First-principles data

GGA-PBEsol gives the band of the symmetric C-H stretch of CH3 bonded to Si (one mode per cell) at the reacting site after the step O-H* + SiMe2(NMe2)2 → O-SiMe(NMe2)2* + CH4 on α-cristobalite SiO2(101) with 4.9 single silanols per nm² (1.6 nm² cell) (remark: the product may have lower forms) a mean length of the stretching bonds of 1.104 Å. RPBE on rescaled rev-vdW-DF2 geometries predicts that a single carbon atom substituted into the ruthenium lattice 4.4 Å beneath the (101̄1) face (C moves off-site on relaxation) (remark: the same calculation in rev-vdW-DF2 missed its lab check on pure metals) has a substitution energy (C taken from gaseous CH4 minus 2 H2, Ru returned to solid Ru) of 4.65 eV. RPBE//rev-vdW-DF2 predicts that the reaction Mo(cyclo[CCHCHCHCH])* → Mo* + cyclo[CCHCHCHCH]* on Mo(321) (remark: this method puts whole depositions too far uphill) has a reaction energy (each species adsorbed separately) of -0.39 eV. r²SCAN predicts that an O atom (bonded to 1 In, 1 Ga and 1 Zn; to 1 In, 2 Ga and 1 Zn without the defect; 3.31 Å from the defect) at interstitial H (charge +1; as a hydroxyl; nearest metals In at 2.6 Å, In at 2.6 Å, Zn at 3.7 Å, Zn at 3.7 Å and Zn at 3.8 Å) in a-InGaZnO₄ at a low density of 4.75 g/cm³ (remark: not checked against measurements; a learned potential made the glass; without the cell's charged background, about 0.2 eV higher per unit of positive charge; with the core hole its sign may differ) has an initial-state O 1s binding-energy shift (relative to its element's mean in the defect-free film) of -0.06 eV and an initial-state O 1s binding-energy shift (relative to the same atom without the defect) of -0.71 eV. rev-vdW-DF2//r2SCAN+rVV10 predicts that H2 adsorbed on bare monoclinic HfO2(-111) (coverage 0.76 per nm², intact) has an adsorption energy (negative if bound) of -0.15 eV. rev-vdW-DF2 predicts that *HCOOH → *HCOO + *H over W(110) has a O-H distance in the transition state (breaking bond) of 1.26 Å, a magnitude of the transition state's imaginary frequency (rigid slab) of 1333 cm-1, a net Bader charge on the adsorbate in the transition state of -1.21 e and a zero-point correction to the forward barrier of -0.19 eV. ωB97X-D3(BJ) predicts that the reactant complex of the gas-phase reaction MoOCl4 + Si(OOH)(OSiH3)3 → MoO(OOSi(OSiH3)3)Cl3 + HCl (singlet; second reactant: a molecular model of a hydroperoxide; surface modeled: silica) has a H-Cl distance (bond that the reaction forms) of 2.71 Å and a H-Cl Mayer bond order (bond that the reaction forms) of 0.00. r2SCAN+rVV10 predicts that a substrate-free Hf₀.₅Zr₀.₅O₂ film with a thickness of 8 cation layers, cut parallel to the (101) plane of the polar Pca21 crystal (polar axis c, Hf and Zr in alternate planes, at -1.5% biaxial strain, bare, faces named by its polarization as cut) (remark: this method missed its lab check; the film left that phase as it relaxed, and what it became depends on the search) has a change from the bulk in the spacing between cation layers 7 and 8 (counted from the polarization's positive face) of -16.8 %.